r2SCAN+D3(BJ) predicts that ordered GaTe0.125S0.125Se0.75 (Cm) has a hole effective mass (harmonic mean over directions) of 0.321 m₀ and a mixing energy relative to Ga4TeSe3 and Ga4SSe3 in the Cm structure of 4.372 meV/atom. GGA-PBE gives Ni2PdSi4Ti (Pm) a density of states within about 0.4 eV of the Fermi energy of 0.546 states/eV per atom. SevenNet-0 (machine-learned potential) predicts that O4WZr (Pc) has a Debye temperature derived from elastic moduli of 345.6 K. GGA-PBEsol gives BaTaO3 (R-3m) a unit-cell edge length a of 5.772 Å, a lattice parameter c of 7.076 Å, a density of 8.936 g/cc, a nearest-neighbor distance averaged over all atoms of 2.210 Å and a mean Ba–neighbor distance (12 nearest neighbors) of 2.887 Å. GGA-PBEsol predicts that Br_S in pyrite-type CdS2 (Pa-3) (substitution level 1/16) has a ΔE_sub of 0.44 eV. PBEsol+D3(BJ) predicts that the (100) surface of CdZnO2 (Pmn21) (8.5 Å film) has an ionization potential (IP) of 5.62 eV. GGA-PBE gives Bi2Fe2Rb(101) (I4/mmm) (7.0 Å thick film) a density of states within about 0.2 eV of the Fermi energy of 0.704 states/eV per atom, a degree of spin polarisation around E_F of 1.75 % and a largest single-site spin moment (m_max) of 2.749 μ_B. GGA-PBE predicts that delta′-dititanium nitride(110) (5.8 Å thick film) has a work function φ of 3.27 eV. PET-OMAD-S (machine-learned potential) predicts that In2Lu3Pt3Sn (Amm2) has an atomic volume of 20.3 Å³ per atom. r2SCAN+rVV10 gives neutral Va_Cu in Al5CuMoW (P4/mmm) (32-atom supercell, referenced to the pure elements) (remark: doubtful: it includes the strain energy of another functional's geometry) an energy of formation of 1.62 eV. r2SCAN+D3(BJ)-ATM predicts that Cl_O (4-fold site) in Na4O8SSe (F222) (substitution level 1/16) has a net magnetic moment of the simulation cell (spin only) of 1 μ_B and a largest single-site spin moment (m_max) of 0.216 μ_B. HSE06@PBE gives B4N3P (Cm) a theoretical energy gap of 1.77 eV. r²SCAN predicts that 1T-CNb2S2 has a density of states within about 0.2 eV of the Fermi energy of 0.258 states/eV per atom. LDA gives a sheet of rhombohedral antimony(III) selenide (1L nanosheet) an energy of cleavage of 0.31 J/m2. GGA-PBEsol predicts that Mg4ZnCdO6 (Pm) has a transverse elastic wave velocity in the polycrystal of 4.172 km s⁻¹ and a Debye temperature derived from elastic moduli of 639.8 K. GGA-PBEsol gives Si_Ga (site 4 of 4) in ordered Ga0.5Al0.5P0.375As0.625 (Pm) (substitution level 1/8) (remark: doubtful) a ΔE_sub of 1.21 eV. GGA-PBE gives Ti_V (site 2 of 2) in a sheet of MoO8V2 (substitution level 1/6) a unit-cell edge length a of 3.695 Å, a b of 18.40 Å, a vertical distance between the top and bottom atoms of 4.720 Å, a mean dopant–neighbour distance over the 5 closest atoms of 1.927 Å and a change in the in-plane area per atom of 0.240 %. GGA-PBE gives neutral B_i in cubic boron monophosphide (periodic cell with 54 atoms) (remark: doubtful) a net magnetic moment of the simulation cell (spin only) of 0.259 μ_B and a largest single-site spin moment (m_max) of 0.014 μ_B. LDA gives a sheet of tungsten disulphide an EA of 3.94 eV. PBEsol+D3(BJ) predicts that the (100) surface of Al3As2Sb (Imm2) (6.2 Å film) has an ionization potential (IP) of 5.10 eV. PET-OMat-S+D3(BJ) (machine-learned potential) predicts that Hg substituting for Y in YAlN2 (R-3m) (1 in 7) has a ΔE_sub of 6.06 eV. GGA-PBEsol predicts that neutral Va_O (site 2 of 4) in ordered Hf0.5Zr0.5O2 (P21/m) (24-atom supercell, referenced to the pure elements) has an energy of formation of 5.96 eV. LDA predicts that IrPtO4 (Cmmm) has a density of states within about 0.4 eV of the Fermi energy of 0.553 states/eV per atom. GGA-PBE gives ordered Mg0.6Zn0.4O(010) (Immm) (6.4 Å thick film) a nearest-neighbor distance averaged over all atoms of 2.121 Å, a slab thickness d between the centres of the outermost atoms of 4.363 Å and a smallest interatomic separation of 2.089 Å.